formula	space group	method	volume-specific absorption cross-section σ_abs/V of a small sphere in H₂O (400–700 nm) [μm²/μm³]	volume-specific absorption cross-section σ_abs/V of a small sphere in H₂O (700–1350 nm) [μm²/μm³]
CoNi3	P63/mmc	DFT-r2SCAN	13	3.3
Ti3CS	Cmcm	DFT-r2SCAN	17	4.8
ordered RhGe₀.₇₅Si₀.₂₅	Pm, No. 6	DFT-r2SCAN	10	4.8
Sc3Pd4In4	Immm	DFT-r2SCAN	20	4.3
Ca₂NiCuGa	Imm2, No. 44	DFT-r2SCAN	26	6.1
Na₂Pd₃Si	R3̄m, No. 166	DFT-r2SCAN	21	9.0
Rb₄TlBr₆	P4/mnc, No. 128	r²SCAN+rVV10	7.0	11
Ti₂Ni₉As	P4/mmm, No. 123	DFT-r2SCAN	9.7	2.4